r²SCAN on HSE06 geometries predicts that a vacancy on the N sublattice complexed with interstitial H (V_{N}–H_{i}) in gallium nitride (GaN) (charge +1, spin 1/2, about Cs symmetry, nucleus: Ga with 1 H at 1.79 Å and 3 N at 1.90 to 1.93 Å, 3.43 Å from the atom with the most spin) (remark: this charge is never the stable one; the isotropic part lacks core polarization; in a test radical the isotropic part was over 25% off the all-electron value) has a ⁶⁹Ga isotropic hyperfine coupling of 64.2 MHz and a ⁶⁹Ga anisotropic hyperfine parameter b (A∥ = a + 2b) of 6.50 MHz.

r²SCAN on HSE06 geometries gives Os substituting for Ga (Os_{Ga}) in IGZO (InGaZnO4) (P2/m) (Ga and Zn ordered in rows, charge +2, spin 1/2, about Cs symmetry, nucleus: Ga with 4 O at 1.87 to 1.93 Å, 3.19 Å from the atom with the most spin) (remark: the isotropic part lacks core polarization; in a test radical the isotropic part was over 25% off the all-electron value) a ⁶⁹Ga isotropic hyperfine coupling of -19.9 MHz and a ⁶⁹Ga anisotropic hyperfine parameter b (A∥ = a + 2b) of 0.30 MHz.

PBEsol on HSE06 geometries gives a vacancy on the Ga sublattice (V_{Ga}) in beta-gallium oxide (charge +2, spin 3/2, on the Ga site with 4 O at a mean 1.84 Å, about C1 symmetry, nucleus: Ga with 4 O at 1.83 to 1.87 Å, 6.17 Å from the atom with the most spin, mean of 2 alike) (remark: a lower, rearranged state exists; the state is in doubt; the ground state is unsure; the isotropic part lacks core polarization) a ⁶⁹Ga isotropic hyperfine coupling of -13.9 MHz and a ⁶⁹Ga anisotropic hyperfine parameter b (A∥ = a + 2b) of 0.41 MHz.

HSE06 predicts that interstitial N in zinc-blende GaAs (F-43m) (charge 0, spin 1/2, about C2v symmetry, nucleus: Ga with 4 As at 2.41 to 2.44 Å, 2.41 Å from the atom with the most spin, mean of 2 alike) (remark: the isotropic part lacks core polarization) has a ⁶⁹Ga isotropic hyperfine coupling of -46.8 MHz and a ⁶⁹Ga anisotropic hyperfine parameter b (A∥ = a + 2b) of -2.60 MHz.